Simulation summary

formula & case & functional & proportion of heat-carrying phonon scattering caused by 4-phonon interactions at 300 K (Peierls-Boltzmann equation, DFT-PBEsol) [%] & phonon mean free path at 50% cumulative lattice thermal conductivity at 300 K (BTE, PBEsol) [nm] \\
\hline
eskolaite (chromic oxide) & temperature: 300, grain: 20 & DFT (PBEsol) & 2.4 & 55.3 \\